First-principles data

formula, symmetry, system, method, mean distance to the nearest neighbour [Å], distance between the film's outermost nuclei [Å], shortest distance between two atoms [Å]
Mo5Ir4Ni, P4/mmm, "(101) surface plane, 10.8 Å film", r²SCAN, 2.605, 9.996, 2.475
AgMnSe2, P-3m1, "(10-10) surface plane, 9.8 Å film", r²SCAN, 2.627, 8.866, 2.541